Calculated properties

- the reaction Mo((CH3)3CN)2(N(CH3)2)2* → Mo(CH3C(CH2)(CH3)N)((CH3)3CN)(N(CH3)2)2* + H* on Mo(110): rev-vdW-DF2 (remark: this method missed its lab check) forward barrier E_a,fwd, referenced to the adsorbed reactant 0.76 eV, saddle-point energy with respect to the gaseous reactant -3.92 eV
- reaction Ru(dmpd)2* → Ru(dmpd)* + dmpd* on Ru(0001), dmpd: 2,4-dimethylpentadienyl: RPBE//rev-vdW-DF2 (remark: the saddle is mainly another motion than the bond's breaking; further bonds break past the saddle; the reactant is unbound in this method, so this means little) forward barrier E_a,fwd, referenced to the adsorbed reactant 1.12 eV
- reaction Rh(cyclo[CCH2CH2CHCHCH2CH2CH])(acac)* → Rh(acac)* + cyclo[CCH2CH2CHCHCH2CH2CH]* on Rh(211), acac: acetylacetonate: r2SCAN+rVV10//rev-vdW-DF2 (remark: the same calculation in rev-vdW-DF2 missed its lab check; the barrier may be far too high, as the path may not begin at the reactant's lowest pose; DFT didn't follow the whole path; the slab's lower magnetic state isn't used) forward barrier E_a,fwd, referenced to the adsorbed reactant 0.97 eV
- the reaction HF* → F* + H* on Ir(211): rev-vdW-DF2 (remark: this method missed its lab check) forward barrier E_a,fwd, referenced to the adsorbed reactant 0.32 eV, saddle-point energy with respect to the gaseous reactant 0.04 eV
- Al(C2H5)3F(ads) → Al(C2H5)3(ads) + F(ads) on RhAl(110) with mixed Al/Rh termination: optB88-vdW//rev-vdW-DF2 (remark: the same calculation in rev-vdW-DF2 missed its lab check; a bond is so stretched that an adsorbate may be little more than its pieces) forward barrier E_a,fwd, referenced to the adsorbed reactant 0.42 eV